Simulation summary

When the ligand transfer F* + NbCl5 → Cl* + NbFCl4, which hands Cl to the added Al atom (originally bonded to 5 F) on α-AlF3(01-12) with one added AlF3 unit (1.92 nm² cell) is calculated with r²SCAN+rVV10, the interatomic Cl-Al distance in the activated complex (bond made by the reaction) is 2.15 Å, the interatomic Nb-F distance in the activated complex (bond made by the reaction) is 1.94 Å, the Nb-Cl separation at the saddle point (bond broken in the reaction) is 2.79 Å, the F-Al separation at the saddle point (bond broken in the reaction) is 2.37 Å and the lower bound on the barrier's imaginary frequency along the reaction coordinate at the transition state is 78 cm⁻¹. We ran r²SCAN+rVV10 on the reaction HfCl3* → HfCl2* + Cl* (further dissociation; following HfCl4 → HfCl3* + Cl*; the grafted Hf is bonded to three O of the surface) on bare α-Al2O3(0001) (1.37 nm² cell) and found that its R(Cl-Al) in the transition-state geometry, new bond is 2.66 Å, its TS bond length of the Hf–Cl bond that is cleaved is 4.10 Å and its lower bound on the size of the imaginary frequency along the reaction coordinate at the TS is 144 cm⁻¹.